Calculated properties

DFT (r2SCAN) gives a substitutional silicon impurity at the Σ5 (310)[001] symmetric tilt grain boundary in face-centered cubic copper (GB area per Si atom 0.20 nm², pulled perpendicular to the GB at 0 K with Poisson contraction suppressed, GBs spaced 12 Å apart in a 40-site bicrystal of minimum transverse size 3.6 Å, strain referred to the length L_0 of the pure bicrystal) a distance between the Cu–Cu neighbours stretched most by the load at 0% strain of 2.91 angstrom and a largest void radius at 0% strain (measured to the nearest nucleus) of 2.0 angstrom.